According to r2SCAN+rVV10, MoCl5 adsorbed on a full inhibitor layer of benzenethiol (bound by PhSH → C6H5S* + ½ H2; 2.0 per nm²), less one molecule per cell, on bare Mo(110) slab (1.54 nm² cell) has a shortest adsorbate–surface Cl–Mo distance (Cl of the adsorbate, Mo of the surface) of 2.50 Å, a closest Mo···Mo contact between the adsorbed molecule and the surface of 2.55 Å, a h(Mo) of the precursor above the uppermost heavy atom of the unperturbed layer of -0.1 Å and a net Bader charge of the adsorbed molecule of -1.99 e.